The reaction Hf(NEtMe)4 → Hf(NEtMe)3* + NEtMe* (Hf(NEtMe)4 = tetrakis(ethylmethylamido)hafnium) at a full inhibitor layer of acetylacetone (enol) (bound by Hacac → C5H7O2* + ½ H2; 2.5 per nm²), less one molecule per cell, on clean Ru(0001) surface (1.57 nm² supercell) was studied in r²SCAN+rVV10 (remark: not checked against measurements; other bonds change too), where its E(adsorbed products) − E(separated reactants) equals -0.59 eV.
Within r²SCAN+rVV10, the reaction [C4H11O3P]* + Ru(tmm)(CO)3 → [C4H11O3P]Ru(tmm)(CO)2* + CO (Ru(tmm)(CO)3 = tricarbonyl(trimethylenemethane)ruthenium) at a full inhibitor layer of butylphosphonic acid (bound by BuPO3H2 + OH* → PC4H10O3* + H2O; 4.5 per nm²) on hydroxylated monoclinic ZrO2(-111), with 4.5 bridging OH per nm² (1.33 nm² cell) (remark: not checked against measurements; the reference layer relaxed to a lower form; the separated products may be too high) is found to have a reaction energy from the separated reactants to the separated products of 1.93 eV.
Within r²SCAN+rVV10//rev-vdW-DF2, the Mo(110) surface reaction Cp → cyclo[CCHCHCHCH] + H (all species adsorbed) (remark: not checked against measurements) is found to have a reaction energy with each species adsorbed separately of -0.41 eV.
the reaction Al(CH3CH(CH2)CH3)3I* → Al(CH3CH(CH2)CH3)2I* + CH3CH(CH2)CH3* on Al-terminated θ-CuAl2(001) was studied in optB88-vdW//rev-vdW-DF2 (remark: this method puts whole depositions too far uphill), where its reaction energy with each species adsorbed separately equals -0.40 eV.
Within ωB97M-V//r²SCAN+rVV10, the reaction [C2H5O]* + HfI4 → I* + [C2H5O]HfI3 at a full inhibitor layer of ethanol (bound by EtOH + OH* → C2H5O* + H2O; 5.9 per nm²) on a-HfO2 with a surface OH coverage of 6.7 per nm² (1.19 nm² supercell) (remark: not checked against measurements; one patch of a glass that a learned potential made; other bonds change too) is found to have a reaction energy from the separated reactants to the separated products of 0.06 eV.
The reaction B-O + H2 → B-H + H-O of one molecule with one B-O bond in borophosphosilicate glass (Si28B6P4O75, B:P:Si = 3:2:14) (avg. over 3 typical bond sites) was studied in r²SCAN+rVV10 (remark: this method missed its lab check on reaction energies; the glass is a bond-switching model; at some sites the attacked bond doesn't fully break), where its ΔE_rxn (vs. free molecule + empty glass, negative = favourable) equals 0.85 eV.
Within HSE06-D3(BJ)//r²SCAN+rVV10, the reaction [CH3O3S]* + MoCl5 → Cl* + [CH3O3S]MoCl4 at a full inhibitor layer of methanesulfonic acid (bound by MeSO3H + OH* → CH3SO3* + H2O; 3.6 per nm²), less one molecule per cell, on a-Al2O3 with a surface OH coverage of 7.2 per nm² (1.11 nm² supercell) (remark: not checked against measurements; in the adsorbed product the ligand only bridges to the surface; one patch of a glass that a learned potential made; the slab has a lower form) is found to have an E(adsorbed products) − E(separated reactants) of -0.54 eV.
Within RPBE//rev-vdW-DF2, the reaction Ti(N(CH3)2)(NH3)* → Ti(N(CH3)2)* + NH3* on N/Ti-terminated TiN(100) (remark: this method puts whole depositions too far uphill) is found to have a reaction energy with each species adsorbed separately of 0.42 eV.
RhCl(PF3)2* + Al* → Rh(PF3)2* + AlCl* on Rh(211) was studied in r²SCAN+rVV10//rev-vdW-DF2 (remark: this method puts whole depositions too far uphill; a bond is so stretched that an adsorbate may be little more than its pieces; the slab's lower magnetic state isn't used), where its reaction energy with each species adsorbed separately equals -0.51 eV.
Within r²SCAN+rVV10//rev-vdW-DF2, CHNHC* dissociation to CHNC* + H* at the (111) surface of iridium (remark: not checked against measurements) is found to have a reaction energy with each species adsorbed separately of 0.22 eV.
the reaction Al(N(CH3)2)(dmap)* → Al(dmap)* + N(CH3)2* on Al/Ni-terminated NiAl(110) (dmap: 1-dimethylamino-2-propoxide) was studied in rev-vdW-DF2 (remark: this method puts whole depositions too far uphill), where its reaction energy with each species adsorbed separately equals 0.93 eV.
The etch step (*N)2(*NH)Si(NH2) + HF(g) → (*N)2(*NH)SiF + NH3(g) (HF replacing NH2, with a neighbouring group of the surface as the proton's relay) on Si3N4 (amorphous, surface NH2: 4.3 nm⁻², surface NH: 4.3 nm⁻²) (Si site with initial Si-N bond lengths of 1.71, 1.71, 1.81 and 1.85 Å, cleavage of the 1.71 Å bond, 1.16 nm² surface cell) was studied in rev-vdW-DF2//r²SCAN+rVV10 (remark: not checked against measurements; its edge-sharing tetrahedra may be unusually reactive; one patch of a glass that a learned potential made; one site of one small amorphous model; other bonds change too; the surface is metastable, as it has a lower form), where its reaction energy from separated reactants to separated products equals -0.89 eV, its relative energy of the adsorbed product state (separated reactants = 0) equals -1.23 eV and its desorption energy E_des of the volatile product equals 0.33 eV.
The reaction butanal → C4H8O(H)* (in which the surface's Si-H bond parts, with what it took from the surface in brackets) on Si(100)-(2×1), with one H on each dimer atom (1.18 nm² cell) was studied in rev-vdW-DF2//r²SCAN+rVV10 (remark: not checked against measurements), where its energy change from isolated reactants to adsorbed products, surface annealed equals -1.77 eV.
Within rev-vdW-DF2, CH3CH(CH3)CH3(ads) → CH3CH(CH2)CH3(ads) + H(ads) on Al-terminated γ-TiAl(110) (remark: not checked against measurements) is found to have a reaction energy with each species adsorbed separately of 0.22 eV.
Within r²SCAN+rVV10//rev-vdW-DF2, splitting of chemisorbed CH3C(CH2)CH3 into adsorbed CH3C(CH)CH3 and a hydrogen adatom on Al-terminated Al3Ti(110) (remark: not checked against measurements) is found to have a reaction energy with each species adsorbed separately of 0.09 eV.
SiF3* dissociation to SiF2* + F* at the (110) surface of tungsten was studied in rev-vdW-DF2 (remark: not checked against measurements), where its reaction energy with each species adsorbed separately equals 0.26 eV.
The reaction Ru(tmm)(CO)3 → Ru(tmm)(CO)2* + CO (Ru(tmm)(CO)3 = tricarbonyl(trimethylenemethane)ruthenium) at a full inhibitor layer of acetylacetone (enol) (bound by Hacac + OH* → C5H7O2* + H2O; 2.8 per nm²), less one molecule per cell, on wurtzite-structure (B4) CoO(0001) with 5.7 bridging OH per nm², standing in for the native oxide of cobalt (1.40 nm² supercell) was studied in HSE06-D3(BJ)//r²SCAN+rVV10 (remark: not checked against measurements), where its E(adsorbed products) − E(separated reactants) equals 1.10 eV and its reaction energy from the separated reactants to the separated products equals 0.82 eV.
Within HSE06-D3(BJ)//r²SCAN+rVV10 with a ωB97M-V cluster correction, the reaction Si-H* + MoCl5 → Si-Cl* + MoHCl4 on α-cristobalite SiO2(101) with a surface Si-H density of 4.9 nm⁻² (1.63 nm² supercell) (remark: not checked against measurements) is found to have an E(adsorbed products) − E(separated reactants) of -1.11 eV, a reaction energy from the separated reactants to the separated products of -0.59 eV and a desorption energy E_des of the gas-phase product of 0.51 eV.
Within RPBE//rev-vdW-DF2, the surface reaction TaI5* + SiI3* ⟶ TaI4* + SiI4* on the Si-terminated TaSi2(10-12) slab (remark: this method puts whole depositions too far uphill) is found to have a reaction energy with each species adsorbed separately of 0.06 eV.
the reaction Ni(tmeda)* → Ni* + tmeda* on Ni(111) (tmeda: tetramethylethylenediamine) was studied in rev-vdW-DF2 (remark: this method puts whole depositions too far uphill), where its reaction energy with each species adsorbed separately equals 0.96 eV.
The reaction Mo(CO)6 → Mo(CO)5* + CO* (with further changes of bonds) on clean (001) surface of C54-TiSi2 (1.57 nm² supercell) was studied in r²SCAN+rVV10 (remark: not checked against measurements; other bonds change too; the slab has a lower form), where its E(adsorbed products) − E(separated reactants) equals -3.61 eV.
Within rev-vdW-DF2, the reaction cyclo[CH2CH2CHCHCH]* → CpH* + H* on Si-terminated HfSi(210) (axes b < c < a) (remark: not checked against measurements) is found to have a reaction energy with each species adsorbed separately of 0.02 eV.
Within optB88-vdW//rev-vdW-DF2, splitting of chemisorbed MoOBr into adsorbed MoO and a bromine adatom on Si-terminated Mo3Si(110) (remark: this method puts whole depositions too far uphill) is found to have a reaction energy with each species adsorbed separately of 0.56 eV.
Within r²SCAN+rVV10, the reaction Si-CH3 + CH3OH → Si-OCH3 + CH4 of one molecule with one Si-CH3 bond in organosilicate glass (SiCOH) with CH3/Si = 2/3 (Si27C18O45H54 model) (lowest of all such bonds tested) (remark: this method missed its lab check on reaction energies; the glass is a bond-switching model) is found to have an overall reaction energy from the separated molecule and glass to the reacted glass and gaseous by-product (negative if exothermic) of -1.42 eV.